Calculated properties

| Compound | Space group | Theory | Formation enthalpy [eV/atom] |
|---|---|---|---|
| monoclinic Cr3 Se5 Tl1 | C2/m, monoclinic | r2SCAN | -0.81 |
| tetragonal Cl4 Cs2 F2 Mn1 | I4/mmm, tetragonal | r2SCAN+U+rVV10 | -2.09 |
| Y8AuGe5 | I-4 | r2SCAN | -0.94 |
| Lu3Y5O12 | P1 | r2SCAN | -3.87 |
| La4IrNSe2 | P2/m | r2SCAN+rVV10 | -1.66 |
| monoclinic Br5 Ce1 La1 | P2₁/m, monoclinic | r2SCAN+U | -2.21 |
| trigonal I1 Mn1 O6 Tl1 | P312, trigonal | r2SCAN | -0.98 |
| orthorhombic Fe2 Hf2 In1 | Cmmm, orthorhombic | r2SCAN | -0.12 |
| trigonal Co1 Fe2 | P3̄m1, trigonal | r2SCAN | -0.12 |
| ZrCuGaGe | P4/nmm | r2SCAN | -0.45 |
| monoclinic Ca1 Ge3 Se4 | Pm, monoclinic | r2SCAN | -0.69 |
| orthorhombic Nb1 Pd1 Ru1 | Cmcm, orthorhombic | r2SCAN | -0.30 |